According to r2SCAN-D4//ωB97X-D3(BJ), the gas-phase dissociation Sn(SiH3)3 → Sn(SiH3)2 + SiH3 (remark: not checked against measurements) has a bond cleavage energy at 0 K of 1.98 eV. At the r2SCAN level, an O atom (bonded to 2 In and 1 Zn; 3.85 Å from the defect) at an O vacancy holding two H (charge +2; as one H on metal and a hydroxyl; the missing O was bonded to 2 In and 2 Zn; nearest metals Zn at 1.9 Å, In at 2.2 Å, In at 2.2 Å, Zn at 2.6 Å and Zn at 3.5 Å) in In-Ga-Zn oxide (amorphous, 2:1:1 metal atomic ratio) (remark: not checked against measurements; a learned potential made the glass; without the cell's charged background, about 0.2 eV higher per unit of positive charge; with the core hole its sign may differ) shows an initial-state O 1s core-level shift (CLS) from the mean O binding energy in the defect-free film of 0.03 eV and an O 1s BE shift (initial state only, same atom, defective minus pristine) of 0.27 eV. According to r2SCAN with semicore states, an O atom (bonded to 2 In and 1 Zn at 1.95 to 2.07 Å) in a-InGaZnO4 (low density, 5.24 g/cc) (pristine, quenched model 6) (remark: such values missed their lab check; a learned potential made the glass) has a ¹⁷O quadrupole coupling constant (C_Q) of 4.26 MHz. At the RPBE on rescaled r2SCAN geometries level, a free-standing 0.37 nm thick (111) film of titanium mononitride in Fm-3m (3-layer slab, Ti-terminated on both sides) shows a maximum atomic magnetic moment of 0.45 μ_B, a lowest site magnetic moment (largest moment taken as positive) of -0.45 μ_B and a Σμ_i over all atoms in the 3-atom cell of 0.00 μ_B. According to r2SCAN-D4/SMD//B3LYP-D4, the aqueous cleavage of the Zn-O bond of Zn(OH)(H2O)2-OGa(OH)2(H2O) (a cluster model of an oxide of In, Ga, Zn or Sn, such as IGZO or ITO) by oxalic acid (3 further explicit waters, etchant at 1 mol/L, a path on which the metal first binds the new group) (remark: this method missed its lab check; includes the metal's uptake of water; the metal may hold too few waters; forms with a further bridge, which can be much lower, were left out) has a relative Gibbs energy of TS4 (Zn-O bond breaking, 25 °C, separated reactants set to zero) of -49.5 kJ/mol and a relative Gibbs energy of the post-reaction complex (25 °C, separated reactants as zero) of -73.8 kJ/mol. According to HISS, F_i defect in amorphous In-Ga-Zn oxide, cation ratio In:Ga:Zn = 2:1:3 (fluoride site in the -1 state, F bound to 2 Ga (1.89, 2.12 Å), EF at the CB edge, ref. ½F2) (remark: a learned potential made the glass; not checked against measurements; one site in one model) has a formation energy of the defect in the -1 charge state of -3.58 eV. According to r2SCAN, an O atom (bonded to 1 In and 3 Zn; 3.28 Å from the defect) at an O vacancy (charge +2; the missing O was bonded to 2 In and 2 Zn; nearest metals In at 2.2 Å, Zn at 2.3 Å, Zn at 2.4 Å, In at 2.6 Å and Zn at 3.4 Å) in amorphous ternary oxide containing indium and zinc in a mole ratio of 1 to 2 (remark: not checked against measurements; a learned potential made the glass; includes a lasting rearrangement of the glass; without the cell's charged background, about 0.2 eV higher per unit of positive charge; with the core hole its sign may differ) has an initial-state O 1s core-level shift (CLS) from the mean O binding energy in the defect-free film of -0.01 eV and an O 1s BE shift (initial state only, same atom, defective minus pristine) of 0.28 eV. According to transition-state theory on optB88-vdW//r2SCAN+rVV10, the reaction CF3C2H4SH → C3H4F3S* + H* (by S-H scission) on amorphous Al2O3 surface with an OH density of 7.2 nm⁻² (surface cell area 1.11 nm², p = 10 Pa) (remark: r2SCAN+rVV10 missed its lab check on sticking probabilities; a lower path may exist; one patch of a glass that a learned potential made; the slab has a lower form; with estimated vibrations) has a common logarithm of the forward reaction rate coefficient (per second, from the adsorbed state) at 250 °C of 3.1. According to r2SCAN+rVV10, the reaction Si-N + NH3 → Si-NH2 + H-N of one molecule with one Si-N bond in Si40O40N18C10H14 model of amorphous SiOCN with 11 at.% hydrogen (for one 1.8 Å Si–N bond chosen for a low-energy transition state, attacked Si bonded to 1 O, 2 N and 1 C, leaving N bonded to 3 Si at 111° and 131° to that bond) (remark: this method missed its lab check on reaction energies; the glass is a bond-switching model) has a ΔEr with respect to the isolated gas molecule and the empty glass host (exothermic if < 0) of -0.64 eV. At the r2SCAN-D4//ωB97X-D3(BJ) level, the gas-phase dissociative electron attachment e⁻ + SiH2(NHtBu)2 → SiH(NHtBu)2 + H⁻ (remark: not checked against measurements) shows a thermochemical threshold at 0 K of 3.08 eV. At the HSE06 + Boltzmann transport with a constant relaxation time level, ZnAu3 (R2) (structure relaxed with r2SCAN, axes chosen so that a > b > c) (remark: the same calculation in r2SCAN missed its lab check on Hall coefficients for a constant mean free path) shows an ordinary low-field Hall coefficient RH for B ∥ a at 295 K (negative for electrons) of 0.192 ×10⁻¹⁰ m³/C, a normal Hall coefficient at 295 K (low field along b, negative for n-type conduction) of 4.92 ×10⁻¹⁰ m³/C, a weak-field ordinary Hall constant at 295 K for a c-axis field (positive if hole-like) of 3.82 ×10⁻¹⁰ m³/C and an ordinary Hall effect (OHE) coefficient averaged over orientations at 295 K (weak field, negative for electrons) of 2.98 ×10⁻¹⁰ m³/C. At the r2SCAN+rVV10 level, Ti_3 on fully CH3-terminated Si(111) (one CH3 on each top Si atom) (energetically best arrangement flat on the substrate) shows a shortest Ti-Ti bond length in the cluster of 2.26 Å, a closest contact with a surface H atom of 2.14 Å, a Bader charge transfer from the cluster to the support (positive when the cluster loses electrons) of 0.56 e, a ms of the cluster (Hirshfeld, net) of 5.4 μ_B and a cluster/support interaction energy with the isolated cluster kept at its adsorbed geometry (positive for attraction) of 0.86 eV. According to r2SCAN+rVV10, a single Na adatom on suspended single-layer 1H-MoS2 containing one S vacancy in its upper face, at 2% biaxial tension (saddle-point geometry for through-sheet diffusion) has a z (mid-plane of the sheet = 0) of -0.67 Å, a Bader charge of Na of 0.78 e, a m_Hirshfeld(Na) of 0.00 μ_B, a total spin moment of the cell of 1 μ_B, a shortest sodium–sulfur distance of 2.36 Å and a shortest sodium–molybdenum distance of 2.49 Å. At the RPBE ΔSCF on r2SCAN+rVV10 geometries level, a surface Ti atom (bonded to 8 Si, and to Cl of the adsorbate; 0.1 Å above the adsorbate-free surface's top heavy atom) beside intact adsorbed MoO2Cl2 on clean C54-TiSi2(001) (0.64 nm⁻² coverage) (remark: its lab check passed, but had no case like this; the thin slab distorts; the surface is metastable, as it has a lower form; partly dissociated, with a bond stretched by over 18%; at best metastable, as a reacted form is lower) shows a Ti 2p3/2 chemical shift referenced to the substrate's own Ti 2p3/2 line of 0.68 eV. At the HSE06 on r2SCAN geometries level, an O atom (bonded to 3 Ga at 1.82 to 1.95 Å) in amorphous form of Ga2O3 (pristine, quenched model 3) (remark: such values missed their lab check; a learned potential made the glass) shows a ¹⁷O quadrupole coupling constant (C_Q) of 3.48 MHz. At the PBE0-D3(BJ) level, gaseous In(NH2)3 shows a permanent electric dipole moment of 2.71 D, a HOMO energy level of -6.85 eV, a computed ΔE_HOMO-LUMO of 5.72 eV, a zero-point energy (ZPE) of 196.4 kJ/mol, a standard molar entropy S°_m(298 K) of 353 J/(mol K) and a harmonic frequency of the strongest IR band of 433 1/cm. According to transition-state theory on HSE06-D3(BJ)//r2SCAN+rVV10, the reaction Ru(C6H6)(chd) → Ru(C6H6)* + chd (Ru(C6H6)(chd) = (benzene)(1,3-cyclohexadiene)ruthenium) on AlN(0001) with three NH2 and one NH3 per four surface Al atoms (surface cell area 1.00 nm², p = 10 Pa) (remark: r2SCAN+rVV10 missed its lab check on sticking probabilities; a lower path may exist; a spin crossing wasn't calculated; the path was followed in a higher electronic state; the polar slab has an unscreened field) has a lg(r_net / s⁻¹) per site, competing pathways excluded, T = 150 °C of -22.6, a lg(r_net / s⁻¹) per site, competing pathways excluded, T = 250 °C of -18.1, a lg(r_net / s⁻¹) per site, competing pathways excluded, T = 350 °C of -15.0 and a lg(r_net / s⁻¹) per site, competing pathways excluded, T = 450 °C of -12.7. At the TASK level, an N vacancy near the interface of Si3N4 on Si(001) (0.2 Å into the amorphous Si3N4 from interface 2, at a site bonded to 3 Si) (remark: one site in one model; a nearby site is lower; a lower state of another sort isn't counted; the same calculation in HSE06 missed its lab check) shows an effective correlation energy U for defect charge q = +2 of -0.35 eV, an effective correlation energy U for defect charge q = +1 of 1.03 eV and an effective correlation energy U for defect charge q = 0 of 0.03 eV. According to transition-state theory on r2SCAN+rVV10, tricarbonyl(1,3-cyclohexadiene)ruthenium adsorbed on hydroxylated m-ZrO2(-111) with 4.5 bridging OH/nm² (in-plane cell area 1.33 nm²) (remark: not checked against measurements) has an activation energy for molecular desorption from the Arrhenius equation at 250 °C of 0.78 eV, a log10 of the pre-exponential factor for molecular desorption in s⁻¹ at 250 °C of 18.3, a common logarithm of k_des in s⁻¹ for the molecularly adsorbed species leaving intact at 150 °C of 9.0, a common logarithm of k_des in s⁻¹ for the molecularly adsorbed species leaving intact at 250 °C of 10.8, a common logarithm of k_des in s⁻¹ for the molecularly adsorbed species leaving intact at 350 °C of 12.0 and a common logarithm of k_des in s⁻¹ for the molecularly adsorbed species leaving intact at 450 °C of 12.8. At the DLPNO-CCSD(T)/CBS//B3LYP-D4 plus ωB97M-V/SMD solvation level, the aqueous cleavage of the Si-F bond of SiH3-F by water (helped by HF) (3 further explicit waters, etchant at 1 mol/L, associative path) (remark: this method missed its lab check; no saddle was found, so a constrained structure stands in for it) shows a Gibbs free energy of the first transition state (Si-O bond formation) relative to the separated reactants at 25 °C of 29.4 kJ/mol. According to rev-vdW-DF2//r2SCAN+rVV10, the reaction RuCl2(PMe3)* → RuCl2(PMe3)(g) at the added Ru atom (originally bonded to 3 Ru) on Ru(0001) with a single adatom (1.57 nm² slab cell) (remark: not checked against measurements; a state may be metastable; another spin state is close in energy; its electronic state is in doubt) has an energy to desorb the etch product of 4.29 eV. At the ωB97X-D3(BJ) level, the product complex of the gas-phase silylation Al(CH3CH(CH3)O)(CH3)2 + Si2H6 → Al(SiH3)(CH3)2 + SiH3OCH(CH3)2 (S = 0) shows a r(Si–O) for the bond made in the reaction of 1.69 Å and a bond order (Mayer) of the Si–O bond formed on going from reactants to products of 0.89. According to a collision-limit estimate on ωB97M(2)//PBE0-D3(BJ), the gas-phase reaction [Ti(NHMe)4]2 → 2 Ti(NHMe)4 (remark: not checked against measurements) has a common logarithm of an upper bound on the high-pressure-limit rate constant in s⁻¹ at 200 °C of 8.9, a common logarithm of an upper bound on the high-pressure-limit rate constant in s⁻¹ at 300 °C of 11.3 and a common logarithm of an upper bound on the high-pressure-limit rate constant in s⁻¹ at 400 °C of 12.9. According to B2GP-PLYP-D3(BJ)//ωB97X-D3(BJ), gaseous LaCp⁻ (doublet, anion of: (cyclopentadienyl)lanthanum) (remark: spin-contaminated) has an electronic energy difference E(quartet) − E(doublet) of 0.49 eV. At the LAK on r2SCAN+rVV10 geometries level, 2H-WS2 (P63/mmc) with Cl on 2.08% of the S sites (7.7×10²⁰ cm⁻³) (bulk layered crystal, periodic array of neutral dopants, at the undoped r2SCAN+rVV10 lattice, no spin-orbit coupling) (remark: not checked against measurements; its carriers are neither clearly free nor bound) shows a projection of the CBM state onto Cl of 1.5 % and a conduction band edge spin splitting (minority minus majority) of 0.052 eV. According to r2SCAN ΔSCF on HSE06 geometries, an In atom (bonded to 4 O at 2.14 to 2.29 Å and 1 Zn at 2.60 Å; 2.2 Å from the defect's centre; 4.6 Å into the amorphous In3GaZn2O8 from the interface) at an O vacancy (charge 0; 2.8 Å into the amorphous In3GaZn2O8 from the interface) in a stack of all-amorphous Al2O3-on-In3GaZn2O8 stack (remark: atoms' shifts narrowly missed their lab check; one small model of the interface; includes a wider rearrangement of the stack) has an indium 3d binding energy minus its average over the interior of the amorphous In3GaZn2O8 lacking the defect of -0.70 eV. According to scalar-relativistic CCSD(T), an isolated pair of neutral Cl and Pb atoms (lowest electronic state found, head-on collision, by centre-of-mass energy) (remark: not checked against measurements) has a distance of closest approach at 300 eV of 0.867 Å, a distance of closest approach at 1000 eV of 0.625 Å and a distance of closest approach at 3000 eV of 0.4356 Å. At the HSE06-D3//r2SCAN+rVV10 level, HfF4 adsorbed on the α-cristobalite SiO2 (101) surface with 2.4 OSiMe3 nm⁻² and 2.4 OH nm⁻² (non-dissociative adsorption, θ = 0.61 nm⁻²) (remark: not checked against measurements; distant slab atoms move, so it may depend on the cell's size; one of several forms of this termination) shows an electronic adsorption energy ΔE_ads, exothermic negative of -1.16 eV. At the DD-PBE0 on HSE06 geometries level, a carbon divacancy in 4H-carborundum (4H polytype, charge +1, spin 1/2, on the hexagonal site of C and the quasi-cubic site of C, about Cs symmetry, nucleus: Si with 2 C at 2.02 to 2.03 Å and 3 Si at 2.38 to 2.64 Å, 2.62 Å from the atom with the most spin) shows a site spin magnetisation (Voronoi-cell integration) of 0.103 electrons. According to rev-vdW-DF2, CF2/Mo(110) (remark: some starts fell apart, so it may be short-lived) has a Bader net charge Q_ads of -0.88 e, a work-function difference between the surface with and without the adsorbate, one adsorbate per 1.12 nm² of 0.08 eV and a maximum harmonic vibrational wavenumber of the adsorbate of 841 1/cm. At the BEEF-vdW on rescaled rev-vdW-DF2 geometries level, Si in place of one Ir atom 3.5 Å below the Si-terminated IrSi(011) surface (axes b < a < c) (remark: the same calculation in rev-vdW-DF2 missed its lab check on pure metals; a whole plane shifted sideways, so it may depend on the slab's size) shows an E_sub (Si replacing Ir, solid Si and Ir as references) of 1.54 eV. At the DD-RSH-CAM level, interstitial Zn in zinc-blende GaSb in F-43m (remark: an unsure finite-size correction; a lower state may be missing; this method missed its lab check on levels) shows a zero-phonon energy for electron capture at a centre of charge +1 of 0.53 eV, a lattice relaxation energy for electron capture by the +1 charge state of 0.05 eV, a luminescence band maximum for radiative capture of an electron by the defect with charge +1 of 0.48 eV and a PL band width W(300 K) for electron capture by the +1 state of 0.12 eV.